## alpha-quartz silica [P3221], defect pair of a N dopant on an O site and interstitial Li, charge -1, spin 1/2, about C1 symmetry, nucleus: O with 2 Si at 1.62 to 1.71 Å, 1.71 Å from the atom with the most spin
DD-PBE0 on HSE06 geometries results
remark: this charge is never the stable one
Fermi contact hyperfine coupling a_iso of ¹⁷O: -126 MHz
electron–nuclear dipolar coupling constant T for ¹⁷O (A∥ = A_iso + 2T): -24.1 MHz
eQV_zz/h at the ¹⁷O nucleus: -3.99 MHz
spin-up minus spin-down electron count in the atom's Voronoi cell: 0.152 electrons

## α-alumina, defect pair of a La dopant on an Al site and interstitial Cu, charge +3, spin 1, about C1 symmetry, nucleus: O with 1 Cu at 1.87 Å, 3 Al at 1.89 to 2.11 Å and 1 La at 2.53 Å, 1.87 Å from the atom with the most spin
r2SCAN on HSE06 geometries results
remark: in a test radical the isotropic part was over 25% off the all-electron value
Fermi contact hyperfine coupling a_iso of ¹⁷O: -21.9 MHz
electron–nuclear dipolar coupling constant T for ¹⁷O (A∥ = A_iso + 2T): -17.4 MHz

## ordered Hf0.5Zr0.5O2 [Pc], defect pair of a La dopant on a Zr site and a W dopant on a Hf site, polar orthorhombic phase, Hf and Zr in alternate (001) planes, charge -2, spin 3/2, about C1 symmetry, nucleus: O with 2 Zr at 2.01 to 2.14 Å and 1 W at 2.06 Å, 2.06 Å from the atom with the most spin
PBEsol on HSE06 geometries results
Fermi contact hyperfine coupling a_iso of ¹⁷O: -3.29 MHz
electron–nuclear dipolar coupling constant T for ¹⁷O (A∥ = A_iso + 2T): 1.96 MHz
spin-up minus spin-down electron count in the atom's Voronoi cell: 0.117 electrons

## monoclinic zirconia [P21/c], defect pair of a C dopant on an O site and a Ti dopant on a Zr site, charge -1, spin 1/2, on the O site with 4 Zr at a mean 2.21 Å, about C1 symmetry, nucleus: O with 1 Ti at 2.02 Å and 2 Zr at 2.06 to 2.13 Å, 2.74 Å from the atom with the most spin
DD-PBE0 on HSE06 geometries results
remark: this charge is never the stable one
Fermi contact hyperfine coupling a_iso of ¹⁷O: -6.80 MHz
electron–nuclear dipolar coupling constant T for ¹⁷O (A∥ = A_iso + 2T): -2.37 MHz
eQV_zz/h at the ¹⁷O nucleus: -1.31 MHz
spin-up minus spin-down electron count in the atom's Voronoi cell: 0.014 electrons

## β-Ga2O3 [C2/m], Mg on Ga's site next to Zn on Ga's site, charge 0, spin 1, on the Ga site with 4 O at a mean 1.84 Å and the Ga site with 6 O at a mean 2.00 Å, about C1 symmetry, nucleus: O with 1 Ga at 1.89 Å, 1 Zn at 1.98 Å and 1 Mg at 2.07 Å, with the most spin
r2SCAN on HSE06 geometries results
remark: the ground state is unsure; in a test radical the isotropic part was over 25% off the all-electron value
Fermi contact hyperfine coupling a_iso of ¹⁷O: -48.5 MHz
electron–nuclear dipolar coupling constant T for ¹⁷O (A∥ = A_iso + 2T): -54.4 MHz

## MgO [Fm-3m], Sc on Mg's site next to Ti on Mg's site, charge +1, spin 1, about C2v symmetry, nucleus: O with 1 Sc at 2.13 Å and 5 Mg at 2.13 Å, 4.65 Å from the atom with the most spin, mean of 2 alike
PBEsol on HSE06 geometries results
Fermi contact hyperfine coupling a_iso of ¹⁷O: 0.21 MHz
electron–nuclear dipolar coupling constant T for ¹⁷O (A∥ = A_iso + 2T): -0.46 MHz
eQV_zz/h at the ¹⁷O nucleus: -0.24 MHz
spin-up minus spin-down electron count in the atom's Voronoi cell: 0.009 electrons

## tetragonal strontium titanate, Os dopant on a Ti site, charge +3, spin 1/2, about C1 symmetry, nucleus: O with 1 Os at 1.82 Å, 1 Ti at 2.21 Å and 2 Sr at 2.75 to 2.80 Å, 1.82 Å from the atom with the most spin
DD-PBE0 on HSE06 geometries results
remark: some of the distortion may be the host's own
Fermi contact hyperfine coupling a_iso of ¹⁷O: 1.42 MHz
electron–nuclear dipolar coupling constant T for ¹⁷O (A∥ = A_iso + 2T): -1.95 MHz
eQV_zz/h at the ¹⁷O nucleus: -1.32 MHz
spin-up minus spin-down electron count in the atom's Voronoi cell: -0.021 electrons

## m-hafnium oxide, defect pair of a Mg dopant on a Hf site and a S dopant on an O site, charge +1, spin 1/2, on the O site with 3 Hf at a mean 2.08 Å, about C1 symmetry, nucleus: O with 3 Hf at 2.06 to 2.16 Å, 2.57 Å from the atom with the most spin
PBEsol on HSE06 geometries results
remark: this charge is never the stable one
Fermi contact hyperfine coupling a_iso of ¹⁷O: -20.8 MHz
electron–nuclear dipolar coupling constant T for ¹⁷O (A∥ = A_iso + 2T): -15.0 MHz
eQV_zz/h at the ¹⁷O nucleus: 1.17 MHz
spin-up minus spin-down electron count in the atom's Voronoi cell: 0.098 electrons

## hexagonal lanthanum oxide [P-3m1], defect pair of a Ge dopant on a La site and a native O interstitial, charge +2, spin 1/2, about C1 symmetry, nucleus: O with 4 La at 2.35 to 2.41 Å and 1 O at 2.57 Å, 2.57 Å from the atom with the most spin
DD-PBE0 on HSE06 geometries results
Fermi contact hyperfine coupling a_iso of ¹⁷O: -7.24 MHz
electron–nuclear dipolar coupling constant T for ¹⁷O (A∥ = A_iso + 2T): -7.27 MHz
spin-up minus spin-down electron count in the atom's Voronoi cell: 0.041 electrons

## cubic indium oxide, defect pair of a Mo dopant on an In site and interstitial F, charge 0, spin 1, on the In site with 6 O at a mean 2.19 Å, about C1 symmetry, nucleus: O with 1 Mo at 1.96 Å and 2 In at 2.10 to 2.17 Å, 1.96 Å from the atom with the most spin
PBEsol on HSE06 geometries results
Fermi contact hyperfine coupling a_iso of ¹⁷O: -1.85 MHz
electron–nuclear dipolar coupling constant T for ¹⁷O (A∥ = A_iso + 2T): -2.56 MHz
eQV_zz/h at the ¹⁷O nucleus: 3.59 MHz
spin-up minus spin-down electron count in the atom's Voronoi cell: 0.039 electrons

## α-quartz germanium dioxide, defect pair of an Al dopant on a Ge site and interstitial H, charge +1, spin 1/2, about C1 symmetry, nucleus: O with 1 Al at 1.69 Å and 1 Ge at 1.73 Å, 2.8 Å from the atom with the most spin
DD-PBE0 on HSE06 geometries results
remark: HSE06, which gave the structure, may spread the hole too far
Fermi contact hyperfine coupling a_iso of ¹⁷O: -1.86 MHz
electron–nuclear dipolar coupling constant T for ¹⁷O (A∥ = A_iso + 2T): -5.51 MHz
eQV_zz/h at the ¹⁷O nucleus: -5.68 MHz
spin-up minus spin-down electron count in the atom's Voronoi cell: 0.029 electrons

## rutile TiO2 [P42/mnm], Pt on Ti's site, charge +1, spin 1/2, about C1 symmetry, nucleus: O with 3 Ti at 1.92 to 2.05 Å, 2.77 Å from the atom with the most spin
hybrid DFT (HSE06) results
Fermi contact hyperfine coupling a_iso of ¹⁷O: -1.80 MHz
electron–nuclear dipolar coupling constant T for ¹⁷O (A∥ = A_iso + 2T): -2.57 MHz
spin-up minus spin-down electron count in the atom's Voronoi cell: 0.013 electrons
net p-electron spin within the atom's projector augmented-wave sphere: 0.013 electrons

## zirconium silicate [I41/amd], defect pair of a vacant O site and a vacant Si site, charge -3, spin 1/2, about Cs symmetry, nucleus: O with 1 Si at 1.63 Å and 2 Zr at 2.16 to 2.23 Å, 2.23 Å from the atom with the most spin
hybrid DFT (HSE06) results
Fermi contact hyperfine coupling a_iso of ¹⁷O: -5.33 MHz
electron–nuclear dipolar coupling constant T for ¹⁷O (A∥ = A_iso + 2T): -0.34 MHz
eQV_zz/h at the ¹⁷O nucleus: -2.94 MHz
electric field gradient asymmetry parameter: 0.70
spin-up minus spin-down electron count in the atom's Voronoi cell: 0.007 electrons
net p-electron spin within the atom's projector augmented-wave sphere: -0.002 electrons

## cubic yttrium oxide, defect pair of a N dopant on an O site and a vacant Y site, charge -3, spin 1/2, on the Y site with 6 O at a mean 2.28 Å, about C1 symmetry, nucleus: O with 3 Y at 2.13 to 2.23 Å, 3.25 Å from the atom with the most spin
r2SCAN on HSE06 geometries results
remark: in a test radical the isotropic part was over 25% off the all-electron value
Fermi contact hyperfine coupling a_iso of ¹⁷O: -3.72 MHz
electron–nuclear dipolar coupling constant T for ¹⁷O (A∥ = A_iso + 2T): -2.50 MHz